At the r²SCAN + SOC level, zinc-blende GaSb (F-43m) (remark: The undoped crystal's own electrons and holes change the coefficient by 10 μV/K or more up to 10¹⁸ per cm³ at 600 K and up to 10¹⁹ at 900 K, and the second set's often at heavier doping and lower temperature too. Those values, of which some even have their sign reversed, hang on the gap, and on giving electrons and holes the same relaxation time. r2SCAN usually makes a gap too narrow. HSE06 gives these bands a gap of 0.66 eV) shows an intrinsic thermopower at room temperature of -399 μV K⁻¹, an intrinsic thermopower at 600 K of -248 μV K⁻¹ and an intrinsic thermopower at 900 K of -203 μV K⁻¹.